{"compound": "ordered HgTe₀.₇₅S₀.₂₅", "space_group": "#215", "method": "DFT-r2SCAN", "enthalpy of mixing ΔH_mix from the F4̄3m end members HgTe and HgS [meV atom⁻¹]": 22.90}
{"compound": "ordered HgTe₀.₂₅S₀.₇₅", "space_group": "#215", "method": "DFT-r2SCAN", "remark": "doubtful: it includes the strain energy of another functional's geometry", "enthalpy of mixing ΔH_mix from the F4̄3m end members HgTe and HgS [meV atom⁻¹]": 23.19}